Calculated properties

r²SCAN+rVV10 predicts that NaF in No. 84 has a net magnetic moment of 0.0 μB per atom.

r2SCAN predicts that Na5Si(PO4)3 in R32 has a net magnetic moment of 0.0 μB per atom.

r2SCAN predicts that GaZn2CuS4 in No. 111 has a net magnetic moment of 0.0 μB per atom.

r²SCAN+rVV10 predicts that Bi3SbBrCl3 in No. 12 has a net magnetic moment of 0.0 μB per atom.

r²SCAN+rVV10 gives Zn2NCl in No. 46 a net magnetic moment of 0.0 μB per atom.

r²SCAN+rVV10 predicts that SnLa3B in No. 221 has a net magnetic moment of 0.0 μB per atom.

r2SCAN predicts that Nb3As in No. 82 has a net magnetic moment of 0.0 μB per atom.

r²SCAN+rVV10 predicts that CsCl3 in No. 140 has a net magnetic moment of 0.0 μB per atom.

r2SCAN predicts that ZrMgAc2O6 in No. 14 has a net magnetic moment of 0.0 μB per atom.

r²SCAN+rVV10 predicts that CuSe in No. 129 has a net magnetic moment of 0.0 μB per atom.

r2SCAN gives ZrAuN2 in No. 194 (remark: the magnetic order is undecided) a net magnetic moment of 0.0 μB per atom.

r2SCAN predicts that RuTcCaP2 in No. 119 has a net magnetic moment of 0.0 μB per atom.